## a-InGaZnO4 (low density, 5.24 g/cc), In atom (neighbours O at 2.10, 2.11, 2.12, 2.18 and 2.37 Å; nearest metal Zn at 3.05 Å; 5.3 Å from the defect) at an O vacancy (charge +1; the missing O was bonded to 3 In and 1 Zn; nearest metals In at 1.6 Å, In at 2.0 Å, In at 2.8 Å, Zn at 2.8 Å and Zn at 3.3 Å)
LAK on r2SCAN geometries results
remark: not checked against measurements; a learned potential made the glass; the isotropic part lacks core polarization; this form is never the stable one in HSE06
isotropic ¹¹⁵In HFCC: 43.6 MHz
principal ¹¹⁵In hyperfine coupling constant of least magnitude: 39.9 MHz
middle eigenvalue of the In-115 hyperfine matrix (ordered by magnitude): 40.3 MHz
principal ¹¹⁵In hyperfine coupling constant of greatest magnitude: 50.5 MHz